Simulation summary

Within HSE06, Ba3Se2Te (No. 164) is found to have a calculated band gap of 2.46 eV.
scheelite-type BaWO4 (I41/a) (-3% biaxial strain in the (001) plane) was studied in PBEsol, where its energy relative to the unstrained cell equals 11.05 meV/atom and its mean in-plane stress, positive in tension equals -3.715 GPa.
Within r²SCAN, Co3Si2 (No. 166) (with the lattice vectors of Co3Ge2) is found to have a mean distance to the nearest neighbour of 2.366 Å and a mean distance from the Si site to its first shell of neighbours of 2.435 Å.
Within r2SCAN+D3(BJ), MoZr3S4Se2Te2 (No. 1) is found to have a density of 5.245 g/cm³, a mean distance to the nearest neighbour of 2.574 Å, a lattice constant a of 6.794 Å, a lattice constant b of 7.162 Å, a lattice constant c of 7.176 Å and a mean distance from Mo to its 6 nearest neighbours of 2.597 Å.
ordered Cd0.5Hg0.5S (No. 160) (at a pressure of 6 GPa) was studied in PBEsol, where its lowest optical phonon at the zone centre (negative if imaginary) equals 10.82 cm⁻¹.
CdMg2O3 (No. 63) was studied in r²SCAN, where its lowest optical phonon at the zone centre (negative if imaginary) equals 108.0 cm⁻¹, its mean lattice thermal conductivity at 300 K equals 5.854 W/(m K) and its mean lattice thermal conductivity at 300 K with a single isotope of each element equals 5.901 W/(m K).
Ta2Zr2SiGe (No. 74) (+1% (001) biaxial strain) was studied in r²SCAN, where its density of states within about 0.4 eV of the Fermi level equals 0.409 states/eV per atom, its energy relative to the unstrained cell equals 4.168 meV/atom and its mean in-plane stress, positive in tension equals 3.525 GPa.
Within r²SCAN, MgP4O8 (No. 2) is found to have a calculated band gap of 0.99 eV.
Within r²SCAN, SnSrNaK (No. 216) is found to have a volume of 33.3 Å³ per atom.
Within rev-vdW-DF2, TiS2 (P63mc) is found to have a density of states within about 0.2 eV of the Fermi level of 0.174 states/eV per atom.
Within LDA, ordered In0.8Al0.2Sb (No. 119) (remark: doubtful: it includes the strain energy of another functional's geometry) is found to have a formation energy of -0.08 eV per atom.
Within Stillinger-Weber (force field), wurtzite ZnS (P63mc) (-2.4% uniaxial strain along [11-20]) is found to have an energy relative to the unstrained cell of 2.914 meV/atom and a uniaxial stress, positive in tension of -2.246 GPa.